* ZnBa6Li2 (space group No. 69), gap: HSE06, wavelength: 248, period: 100, width: 30, height: 150: r2SCAN, with independent particles refractive index n of the film at 248 nm 0.74, film extinction coefficient at 248 nm 1.35
* Sc2HfTiSn2 (space group P-4m2), gap: HSE06, wavelength: 248, period: 100, width: 30, height: 150: r2SCAN, with independent particles refractive index n of the film at 248 nm 2.28, film extinction coefficient at 248 nm 1.99
* AgAsS (space group No. 62), gap: own, wavelength: 248, period: 100, width: 30, height: 150: r2SCAN, with independent particles refractive index n of the film at 248 nm 1.85, film extinction coefficient at 248 nm 1.59
* RuNd6O12 (space group No. 148), gap: own, wavelength: 248, period: 100, width: 30, height: 150: r2SCAN with the gap of VASP's r2SCAN, with independent particles refractive index n of the film at 248 nm 2.47, film extinction coefficient at 248 nm 0.42
* ZnCd2MgTe4 (space group No. 82), gap: G0W0, wavelength: 248, period: 100, width: 30, height: 150: r2SCAN with the gap of G0W0@r2SCAN, with independent particles refractive index n of the film at 248 nm 3.19, film extinction coefficient at 248 nm 1.39
* CdAg2GeTe3Se (space group No. 8), gap: HSE06, wavelength: 248, period: 100, width: 30, height: 225: r2SCAN+rVV10 with the gap of HSE06, with independent particles refractive index n of the film at 248 nm 2.46, film extinction coefficient at 248 nm 1.83
* SnHfSc (space group No. 129), gap: HSE06, wavelength: 248, period: 100, width: 30, height: 150: PBEsol, with independent particles refractive index n of the film at 248 nm 2.33, film extinction coefficient at 248 nm 2.20
* Zr6CN3 (space group No. 146), gap: HSE06, wavelength: 248, period: 100, width: 30, height: 210: r2SCAN, with independent particles refractive index n of the film at 248 nm 2.51, film extinction coefficient at 248 nm 1.79